Computed values

- LaNa2S2Te2Y [P2/m]: PET-OMat-S (machine-learned potential) bulk modulus K 31 GPa
- InLa2Pd4Si3 [P-4m2], neutral hydrogen interstitial defect (H_i), simulation box of 30 atoms: HSE06 electronic DOS in a window of about ±0.4 eV centered on the Fermi energy 0.420 states/eV per atom
- SnSe3 [P21/m], (100) surface, 11.2 Å film: PET-MAD-S 1.6 (machine-learned potential) surface energy σ 0.13 J/m^2
- La2MgSn9 [P4/mmm], neutral missing lanthanum atom (v_La), 24-atom simulation cell, with respect to the elemental phases: MS-PBEl (remark: doubtful: it includes the strain energy of another functional's geometry) formation energy 2.99 eV